Calculated properties

Calculations on CsRbHg2 (space group P-1) with r2SCAN yield an average distance from Rb to its 13 nearest neighbors of 4.186 Å.
Calculations on triclinic Cs3RbHg4 (space group P1) with r2SCAN yield an average distance from Rb to its 13 nearest neighbors of 4.230 Å.